Calculated properties

| Formula | Symmetry | System | Theory | Result |
|---|---|---|---|---|
| ZrSrO<sub>3</sub> | Pnma | (100)-oriented surface, 11.8 Å film | DFT-PBE | ionization potential 5.8 eV |
| ScNbS2Se2 | P3m1 | Cl substituting for Se (next to 3 Sc), 12.5% Cl | PBE+D3(BJ) | change in volume per atom 1.244 % |